DFT results

Calculations on rhombohedral NaIrO2 [No. 166] with r2SCAN meta-GGA yield a shear modulus G of 73 GPa and a modulus of elasticity of 186 GPa.
With DFT (PBEsol), we obtain for monoclinic Y9HgTaMo5O32 [No. 3] a shear modulus G of 47 GPa and a modulus of elasticity of 124 GPa.
Calculations on rhombohedral GaSnBi [No. 160] with r²SCAN+rVV10 yield a shear modulus G of 18 GPa and a modulus of elasticity of 48 GPa.
Calculations on tetragonal MgCoMnF6 [No. 102] with r²SCAN+U yield a shear modulus G of 37 GPa and a modulus of elasticity of 99 GPa.
With r2SCAN meta-GGA, we obtain for tetragonal Zr4Pd5Sb5 [No. 82] a shear modulus G of 45 GPa and a modulus of elasticity of 119 GPa.
Calculations on tetragonal Y5Ni4AuSnSb4 [No. 82] with r2SCAN meta-GGA yield a shear modulus G of 55 GPa and a modulus of elasticity of 138 GPa.
With r²SCAN+U, we obtain for spinel ZnCo2O4 a shear modulus G of 94 GPa and a modulus of elasticity of 249 GPa.
Calculations on tetragonal CaMgAg5 [No. 119] with r2SCAN meta-GGA yield a shear modulus G of 24 GPa and a modulus of elasticity of 64 GPa.
Calculations on orthorhombic Tb3ZrS6 [No. 58] with r²SCAN+rVV10 yield a shear modulus G of 47 GPa and a modulus of elasticity of 120 GPa.
With r²SCAN+rVV10, we obtain for tetragonal InBi [No. 129] a shear modulus G of 17 GPa and a modulus of elasticity of 44 GPa.
With DFT (PBEsol), we obtain for HgPt2O6 [Pnnm] a shear modulus G of 55 GPa and a modulus of elasticity of 150 GPa.
With r²SCAN+rVV10, we obtain for GeSiB5 [C2] a shear modulus G of 144 GPa and a modulus of elasticity of 333 GPa.